Simulation summary

Compound; Symmetry; Method; ΔEf [eV atom⁻¹]
LuTaO4; Pc; SevenNet-0 (machine-learned potential); -3.3